DFT results

## α-cristobalite SiO2(101) surface with 4.9 single silanol groups per nm², surface O atom (bonded to H and Si, and to Hf of the adsorbate; level with the adsorbate-free surface's top heavy atom) beside the adsorbed product of the step O-Hf(NEtMe)3* + O3 → O-Hf(NEtMe)2(NMeCHMe-OOOH)* (earlier: Hf(NEtMe)4 binds at O-H and loses NEtMe as HNEtMe), coverage 0.61 × 10¹⁴ cm⁻²
PBEsol ΔSCF on r2SCAN+rVV10 geometries results
remark: its lab check passed, but had no case like this; the product may have lower forms
O 1s BE (vs. E_vac of the adsorbate-free surface, one-point calibration to experiment): 538.79 eV
XPS chemical shift of O 1s from the substrate component: 0.84 eV